{"compound": "Ca2Cu5CoO8", "space_group": "P-4m2", "method": "r2SCAN+U", "calculated minimum vertical gap between the valence and conduction bands [eV]": 1.04}